Computed values

Task: estimate the RPBE on r²SCAN geometries result for Au substituting for Ni in amorphous Ni55W45 (mean of the per-site values) (remark: not checked against measurements; a learned potential made the glass).
Answer: site-substitution energy against elemental bulk Au and Ni 1.12 eV

Q: What does PBEsol on r²SCAN geometries give for Au substituting for Ru in amorphous Ru70Ta30 (mean of the per-site values) (remark: not checked against measurements; a learned potential made the glass)?
A: The site-substitution energy against elemental bulk Au and Ru is 0.68 eV.

Q: What does RPBE on rescaled rev-vdW-DF2 geometries give for Nb substituting for one Si atom in the outermost atomic layer of Si-terminated ZrSi2(021) (lattice constants c < a < b) (remark: the same calculation in rev-vdW-DF2 missed its lab check on pure metals)?
A: The Nb_Si defect formation energy with chemical potentials from solid Nb and solid Si is 2.28 eV and the energy of segregation from the corresponding site 5.6 Å deep to this site (negative if favorable) is 0.67 eV.

Task: estimate the rev-vdW-DF2 result for TiN(100) with one N at 2.1 Å depth replaced by Rh (remark: this method missed its lab check on pure metals).
Answer: E_sub(Rh_N), references solid Rh and gaseous NH3 − 3/2 H2 5.97 eV and energy of segregation from the corresponding site 4.3 Å deep to this site (negative if favorable) -0.30 eV

Q: What does rev-vdW-DF2 give for Pd substituting for one Al atom in the outermost atomic layer of Al-terminated Al3Ta(110) (remark: this method missed its lab check on pure metals)?
A: The Pd_Al defect formation energy with chemical potentials from solid Pd and solid Al is -0.30 eV and the energy of segregation from the corresponding site 5.3 Å deep to this site (negative if favorable) is 0.00 eV.

Task: estimate the rev-vdW-DF2 result for the NiAl(100) slab with one Sn atom substituted at the Ni site 4.3 Å below its Al-terminated surface (remark: this method missed its lab check on pure metals; the clean slab may be magnetic).
Answer: substitution energy of Sn for Ni, Sn from solid α-Sn, Ni returned to ferromagnetic solid Ni 3.52 eV

Q: What does RPBE on rescaled rev-vdW-DF2 geometries give for Mg in place of one N atom 0.8 Å below the N-terminated ε-TaN(10-11) surface (Mg relaxes off the site) (remark: the same calculation in rev-vdW-DF2 missed its lab check on pure metals)?
A: The E_sub(Mg_N), references solid Mg and gaseous NH3 − 3/2 H2 is 0.96 eV.

Q: What does rev-vdW-DF2 give for a substitutional Ge atom in the top layer of Ti(0001) (remark: this method missed its lab check on pure metals; magnetic, but relaxed without spin)?
A: The Ge_Ti defect formation energy with chemical potentials from solid Ge and solid Ti is -2.24 eV and the energy of segregation from the corresponding site 4.5 Å deep to this site (negative if favorable) is -0.61 eV.

Task: estimate the PBEsol on r²SCAN geometries result for Li substituting for Ta in amorphous Ta50N32O18 (mean of the per-site values) (remark: not checked against measurements; a learned potential made the glass).
Answer: site-substitution energy against elemental bulk Li and Ta -0.14 eV

Task: estimate the r²SCAN+rVV10 on rescaled rev-vdW-DF2 geometries result for one Zn atom replacing an Ni atom in the topmost plane of the spin-polarized, ferromagnetic Ni(100) surface (remark: the same calculation in rev-vdW-DF2 missed its lab check on pure metals).
Answer: E_f(Zn_Ni) vs. solid Zn and FM bulk Ni -0.99 eV and energy of segregation from the corresponding site 5.2 Å deep to this site (negative if favorable) -0.59 eV

Task: estimate the rev-vdW-DF2 result for Mo_Ti in TiSi2(131) (C54 phase, Si/Ti termination, site depth 0.6 Å) (c > b > a cell setting) (remark: this method missed its lab check on pure metals).
Answer: Mo_Ti defect formation energy with chemical potentials from solid Mo and solid Ti 0.16 eV and energy of segregation from the corresponding site 4.6 Å deep to this site (negative if favorable) -0.06 eV

Task: estimate the r²SCAN+rVV10 on rescaled rev-vdW-DF2 geometries result for the tetragonal MoSi2(110) surface (Mo/Si-terminated) containing one Zn-on-Mo point defect 0.1 Å deep (remark: the same calculation in rev-vdW-DF2 missed its lab check on pure metals).
Answer: Zn_Mo defect formation energy with chemical potentials from solid Zn and solid Mo 1.00 eV and energy of segregation from the corresponding site 4.6 Å deep to this site (negative if favorable) -3.03 eV

Task: estimate the r²SCAN+rVV10 on rescaled rev-vdW-DF2 geometries result for Nb-substituted PtSi(011) (Si-terminated, one Si → Nb, site depth 1.9 Å) (lattice parameters b < a < c) (remark: the same calculation in rev-vdW-DF2 missed its lab check on pure metals).
Answer: Nb_Si defect formation energy with chemical potentials from solid Nb and solid Si 1.81 eV and energy of segregation from the corresponding site 5.1 Å deep to this site (negative if favorable) -0.12 eV

Q: What does PBEsol on r²SCAN geometries give for Mg substituting for Mo in amorphous MoN (mean of the per-site values) (remark: not checked against measurements; a learned potential made the glass)?
A: The site-substitution energy against elemental bulk Mg and Mo is 0.09 eV.

Task: estimate the rev-vdW-DF2 result for substitutional Rh at a site 4.6 Å below the Mo(100) surface (remark: this method missed its lab check on pure metals).
Answer: Rh_Mo defect formation energy with chemical potentials from solid Rh and solid Mo 0.34 eV

Task: estimate the r²SCAN+rVV10 on rescaled rev-vdW-DF2 geometries result for one Ir atom filling a single Co vacancy 0.1 Å beneath the Co/Si-terminated (100) facet of CoSi (remark: the same calculation in rev-vdW-DF2 missed its lab check on pure metals; the slab may have a lower magnetic state; the clean slab may be magnetic).
Answer: E_f(Ir_Co) vs. solid Ir and FM bulk Co -0.61 eV